First-principles data

GW (G0W0@PBE) run on HfGe2TiO8 [C2/m, no. 12], (010) in-plane biaxial strain of +2% finished: calculated minimum direct band gap = 3.095 eV